{"compound": "*SiH₂N(C(CH₃)(NCH₃))(CH₃) → *Me-amd + *SiH₂ over Ru(0001)", "system": "Me-amd: N,N'-dimethylacetamidinate", "method": "harmonic transition-state theory on rev-vdW-DF2", "remark": "this method missed its lab check on barriers", "log10 of the forward rate constant in s⁻¹ (200 °C)": 10.3, "log10 of the forward rate constant in s⁻¹ (300 °C)": 11.0, "log10 of the forward rate constant in s⁻¹ (400 °C)": 11.5, "log10 of the backward rate constant in s⁻¹ (300 °C, per site at unit coverages)": 8.1}
{"compound": "the reaction Mo(N(CH3)2)4* → Mo(CH3NCH2)(N(CH3)2)3* + H* on Mo(110) precovered with 3.4 N(CH3)2 per nm²", "system": "1.75 nm² cell", "method": "harmonic transition-state theory on r2SCAN+rVV10//rev-vdW-DF2", "remark": "the same calculation in rev-vdW-DF2 missed its lab check on clean surfaces' barriers; the barrier may be too low, as DFT didn't follow the whole path; may be too fast, as any rise to the separated fragments isn't counted", "log10 of the forward rate constant in s⁻¹ (200 °C)": 11.5, "log10 of the forward rate constant in s⁻¹ (300 °C)": 11.8, "log10 of the forward rate constant in s⁻¹ (400 °C)": 12.0, "log10 of the reaction probability per collision from the gas (300 °C, if the layer doesn't block it)": -1.0}